Simulation summary

With r2SCAN, we obtain for the (001) surface of Sr3AlAs3 (Cmce) a r2SCAN energy change on adsorption of CH4 without dissociation of -0.16 eV.
Calculations on Fe2B2O5 (P-1, triclinic) with HSE06 yield a maximum local moment m_max of 3.43 μ_B, a volume magnetization μ0M of 0.00 T and an energetic preference for ferromagnetism over the lowest-lying alternative ordering of -4 meV per magnetic atom.